Task: estimate the rev-vdW-DF2 result for the surface reaction MoCl5_ads → MoCl4_ads + Cl_ads on Mo(110) with 23.2 × 10¹⁴ cm⁻² of preadsorbed B (1.12 nm² cell) (remark: this method missed its lab check on clean surfaces' barriers; the clean surface's value is doubtful; the saddle is mainly another motion than the bond's breaking; it binds differently on the clean surface; further bonds break past the saddle).
Answer: transition-state energy relative to that on the clean surface, both referenced to the gas phase 5.25 eV

Q: What does RPBE//rev-vdW-DF2 give for the decomposition of *CH2C(C)CHC to *CH2CCHC and *C on O-modified Ru(0001) (O adatom coverage 9.8 nm⁻²) (1.02 nm² cell) (remark: the barrier may be too high, as the path starts above the reactants' lowest state)?
A: The transition-state energy relative to that on the clean surface, both referenced to the gas phase is 2.79 eV.

Task: estimate the r2SCAN+rVV10//rev-vdW-DF2 result for the reaction RhCp(CO)2* + O* → Rh(cyclo[CCHCHCHCH])(CO)2* + OH* on Rh(111) precovered with 5.1 O per nm² (1.57 nm² cell) (remark: the same calculation in rev-vdW-DF2 missed its lab check on clean surfaces' barriers; the slab's lower magnetic state isn't used; the clean surface's cell may differ in width; it binds differently on the clean surface).
Answer: transition-state energy relative to that on the clean surface, both referenced to the gas phase 1.51 eV